Calculated properties

| Compound | Symmetry | Case | Method | Remark | Result |
|---|---|---|---|---|---|
| Ti(N(CH3)2)4 adsorbed on Si-terminated C54-TiSi2(111) precovered with 3.9 N(CH3)2 per nm² | - | periodic surface cell of 1.82 square nanometres | rev-vdW-DF2 | this method missed its lab check on clean surfaces; the search may have missed a lower arrangement of the layer | adsorption energy (negative if bound) -0.59 eV |
| non-crystalline Ga-Zn oxide of metal composition Ga:Zn = 1:2 | - | O atom (bonded to 1 Ga and 3 Zn; 3.30 Å from the defect) at an O vacancy (charge +2; the missing O was bonded to 3 Zn; nearest metals Zn at 1.8 Å, Zn at 1.9 Å, Ga at 3.0 Å, Ga at 3.1 Å and Ga at 3.2 Å) | HSE06 on r2SCAN geometries | such values missed their lab check; a learned potential made the glass; includes a lasting rearrangement of the glass | quadrupole coupling C_Q of ¹⁷O -2.00 MHz |
| abstraction reaction Hf(CH3O)4 + CH3 → Hf(CH3O)3(HCHO) + CH4 in the gas phase | - | - | r2SCAN-D4//ωB97X-D3(BJ) | the same calculation in ωB97M-V missed its lab check on activation energies | activation enthalpy at 298 K (from separated reactants, doublet path) 23.6 kJ/mol |
| In-Ga-Zn oxide (amorphous, 3:2:1 metal atomic ratio) | - | O atom (bonded to 2 Ga and 1 Zn; 3.01 Å from the defect) at an O vacancy (charge +2; the missing O was bonded to 1 In, 1 Ga and 2 Zn; nearest metals In at 2.2 Å, Zn at 2.3 Å, Ga at 2.5 Å, Zn at 2.6 Å and In at 3.6 Å) | HSE06 on r2SCAN geometries | such values missed their lab check; a learned potential made the glass; includes a lasting rearrangement of the glass | quadrupole coupling C_Q of ¹⁷O 6.31 MHz |
| α-cristobalite SiO2(101) with 4.9 single silanols per nm² | - | N atom (in C6H17HfN2S; bonded to 2 C and Hf; one of 2 alike) of the adsorbed product of the step O-Hf(NEtMe)3* + H2S → O-Hf(NEtMe)2(SH)* + HNEtMe (earlier: Hf(NEtMe)4 binds at O-H and loses NEtMe as HNEtMe), coverage 0.61 per nm² | r2SCAN+rVV10 | the product may have lower forms | shortest bond length N-C 1.45 Å; longest bond length N-C 1.46 Å; bond length N-Hf 2.01 Å; height above the adsorbate-free surface's top heavy atom 2.6 Å |
| nitrogen on the oxygen site with added hydrogen near the interface of a-Al2O3 on a-InGaZn4O7 | - | 0.3 Å deep in a-Al2O3, measured from interface 1 | HSE06 | one site in one model | net spin moment (charge state +3) 1 μB; largest Hirshfeld spin of one atom, on N (charge state +3) 0.64 μB |
| In-Ga-Zn oxide (amorphous, 1:4:1 metal atomic ratio) | - | O atom (bonded to 2 In and 2 Ga; 2.99 Å from the defect) at an O vacancy holding two H (charge 0; as two H on metals; the missing O was bonded to 1 In, 1 Ga and 2 Zn; nearest metals Zn at 1.9 Å, Zn at 2.0 Å, In at 2.2 Å, Ga at 2.3 Å and Ga at 3.6 Å) | r2SCAN | not checked against measurements; a learned potential made the glass; includes a lasting rearrangement of the glass; with the core hole its sign may differ | initial-state O 1s binding-energy shift (relative to its element's mean in the defect-free film) 0.47 eV; initial-state O 1s binding-energy shift (relative to the same atom without the defect) 0.08 eV |
| wurtzite GaN | P63mc | Cd on Ga's site next to a vacancy of Ga, net spin 3 μB at charge -1 and 2 μB at charge -2 | r2SCAN + one-dimensional multiphonon theory with HSE06 coupling | the spin is unsure; the pair isn't bound at some charges; the carrier moves to other atoms on the way, and a lower barrier may exist; such values missed their lab check badly, and real capture can be far faster | direct multiphonon capture cross-section at 300 K (electron capture at charge -1) 7.6e-24 cm² |
| the aqueous oxidation of the Si-H bond of Si-H on the dimer of a nine-atom cage cut from Si(100) and capped with H (a cluster model of silicon) by H2O2 with HCl | - | 3 further explicit waters, etchant at 1 mol/L, its parts already together, one-step oxidation | B3LYP-D4/C-PCM | this method missed its lab check | Gibbs energy rise at 25 °C (between the two points that set ωB97M-V's barrier) 110.1 kJ/mol |
| gas-phase protolysis WH2Cp2 + CH3CH2OH → WH2(CH3CH2O)Cp + CpH | - | - | PW6B95-D3(BJ)//ωB97X-D3(BJ) | the same calculation in ωB97M-V missed its lab check on activation energies; part of the path wasn't followed, so the barrier may be higher | activation enthalpy at 298 K (from separated reactants, singlet path) 151.5 kJ/mol |
| NbN | P-6m2, no. 187 | chlorine interstitial migration, in its equilibrium configuration Cl kicks out a host N atom and occupies its site | RPBE on rescaled r2SCAN geometries | not checked against measurements; the small cell strains the interstitial, raising its energy; the small cell strains the saddle, raising its energy; a lower path may have been missed; reaching this path from the most stable site may cost more | migration barrier for diffusion along [001] (without zero-point energy) 3.30 eV; migration barrier for diffusion along [001] (with zero-point energy from r2SCAN) 3.29 eV |
| added Al atom in a-SiCN:H (H content 21 at.%) | - | charge state q = 0, arithmetic mean over cells | HSE06 on r2SCAN geometries | not checked against measurements; the glass is a bond-switching model; the guest binds to a flaw of the glass in some cells | barrier to migrate 10 Å from its lowest site 4.77 eV |